Q: What does r²SCAN give for Mg6PtGa2 (P-62m)?
A: The CIE L* is 90, the CIELAB a* (+ red, − green) is 0.00, the b* is 4 and the CIELAB chroma C* is 4.

Q: What does r2SCAN+rVV10 give for BaScAu₂Sb₂ (P-3m1)?
A: The CIE L* is 74, the CIELAB a* (+ red, − green) is 2, the b* is 4 and the CIELAB chroma C* is 4.

Task: estimate the r²SCAN result for Tm₃Ni₆Ga₂ (Im-3m).
Answer: CIE L* 85, CIELAB a* (+ red, − green) -2, b* 10 and CIELAB chroma C* 11

Task: estimate the r²SCAN result for Cr2Fe3Ge2 (R3m).
Answer: CIE L* 78, CIELAB a* (+ red, − green) 3, b* 3 and CIELAB chroma C* 4

Q: What does r²SCAN give for Ba2Cu3 (R-3m)?
A: The CIE L* is 70, the CIELAB a* (+ red, − green) is 6, the b* is 2 and the CIELAB chroma C* is 6.

Q: What does r²SCAN give for ScNiGe (Pnma)?
A: The CIE L* is 73, the CIELAB a* (+ red, − green) is 2, the b* is 2 and the CIELAB chroma C* is 3.

Q: What does r²SCAN give for Sr₃In₇Ga₂ (Cmmm)?
A: The CIE L* is 83, the CIELAB a* (+ red, − green) is -1, the b* is 2 and the CIELAB chroma C* is 2.

Task: estimate the r²SCAN result for BaPd2In (Pmmn).
Answer: CIE L* 78, CIELAB a* (+ red, − green) 1, b* 11 and CIELAB chroma C* 12

Q: What does r²SCAN give for Ca₂Ag₂In₃ (C2/m)?
A: The CIE L* is 84, the CIELAB a* (+ red, − green) is -1, the b* is 3 and the CIELAB chroma C* is 3.

Q: What does r²SCAN give for In2Ga5 (C2/m)?
A: The CIE L* is 93, the CIELAB a* (+ red, − green) is 0.00, the b* is 0.00 and the CIELAB chroma C* is 0.00.

Q: What does r²SCAN give for CaPtInGa (Cmc2₁)?
A: The CIE L* is 77, the CIELAB a* (+ red, − green) is 5, the b* is 0.00 and the CIELAB chroma C* is 5.

Q: What does r²SCAN give for MnNi₃Ga₂ (P4/mmm)?
A: The CIE L* is 73, the CIELAB a* (+ red, − green) is 2, the b* is 6 and the CIELAB chroma C* is 7.

Q: What does r²SCAN give for Zr₄GaSnN₂ (P-6m2)?
A: The CIE L* is 79, the CIELAB a* (+ red, − green) is -2, the b* is -1 and the CIELAB chroma C* is 2.

Task: estimate the r²SCAN result for Ni₄PtCu₁₅ (P4/mmm).
Answer: CIE L* 83, CIELAB a* (+ red, − green) -2, b* 2 and CIELAB chroma C* 3

Q: What does r²SCAN give for MgGaAlGe (R3m)?
A: The CIE L* is 74, the CIELAB a* (+ red, − green) is 3, the b* is -4 and the CIELAB chroma C* is 6.

Q: What does r²SCAN give for Y₄MgAuZn₂ (R-3m)?
A: The CIE L* is 77, the CIELAB a* (+ red, − green) is -1, the b* is -1 and the CIELAB chroma C* is 1.

Q: What does r²SCAN give for Fe₅IrPt₂ (I4/mmm)?
A: The CIE L* is 79, the CIELAB a* (+ red, − green) is -1, the b* is 3 and the CIELAB chroma C* is 3.

Task: estimate the r²SCAN result for Zr₃NiC (Cmcm).
Answer: CIE L* 77, CIELAB a* (+ red, − green) 3, b* 11 and CIELAB chroma C* 12

Q: What does r²SCAN give for CaNiZn₂ (Cmcm)?
A: The CIE L* is 82, the CIELAB a* (+ red, − green) is 1, the b* is 4 and the CIELAB chroma C* is 4.

Q: What does r²SCAN give for ErOs2Si2 (I4/mmm)?
A: The CIE L* is 67, the CIELAB a* (+ red, − green) is 2, the b* is 1 and the CIELAB chroma C* is 2.

Task: estimate the r²SCAN result for YMgIn (P-62m).
Answer: CIE L* 82, CIELAB a* (+ red, − green) -4, b* 5 and CIELAB chroma C* 6

Q: What does r²SCAN give for CaCoRuB₂ (I-4m2)?
A: The CIE L* is 68, the CIELAB a* (+ red, − green) is -6, the b* is 7 and the CIELAB chroma C* is 9.

Q: What does r²SCAN give for HfZr₃Sn₂N₂ (P3m1)?
A: The CIE L* is 78, the CIELAB a* (+ red, − green) is -1, the b* is -3 and the CIELAB chroma C* is 3.

Q: What does r²SCAN give for La₂NbRh₄As₃ (P-4m2)?
A: The CIE L* is 74, the CIELAB a* (+ red, − green) is 0.00, the b* is -1 and the CIELAB chroma C* is 1.